Simulation summary

amorphous indium-gallium oxide (1:1 In:Ga), O atom (bonded to 3 Ga at 1.83 to 2.05 Å) (the lower in coupling of 2 such), non-defective cell, melt-quench realization 3 by r²SCAN with semicore states (remark: such values missed their lab check; a learned potential made the glass) → quadrupole coupling C_Q of ¹⁷O 4.77 MHz
amorphous InGaZnO4, O atom (bonded to 2 In and 1 Ga; 3.39 Å from the defect) at an O vacancy (charge 0; the missing O was bonded to 3 In and 1 Zn; nearest metals Zn at 1.6 Å, In at 1.6 Å, In at 2.3 Å, In at 2.5 Å and Ga at 3.6 Å) by HSE06 on r²SCAN geometries (remark: such values missed their lab check; a learned potential made the glass) → quadrupole coupling C_Q of ¹⁷O 5.43 MHz
non-crystalline In–Ga–Zn oxide with [In]:[Ga]:[Zn] = 2:1:1, O atom (bonded to 2 In, 1 Ga and 1 Zn at 1.88 to 2.31 Å), non-defective cell, melt-quench realization 6 by r²SCAN with semicore states (remark: such values missed their lab check; a learned potential made the glass) → quadrupole coupling C_Q of ¹⁷O 2.61 MHz
non-crystalline In–Ga–Zn oxide with [In]:[Ga]:[Zn] = 2:1:2, O atom (bonded to 2 In and 2 Zn; 3.17 Å from the defect) at an O vacancy (charge +2; the missing O was bonded to 2 In and 2 Zn; nearest metals In at 2.4 Å, Zn at 2.7 Å, In at 2.8 Å, Zn at 3.2 Å and In at 3.6 Å) by LAK on r²SCAN geometries (remark: such values missed their lab check; a learned potential made the glass; includes a lasting rearrangement of the glass) → quadrupole coupling C_Q of ¹⁷O 2.75 MHz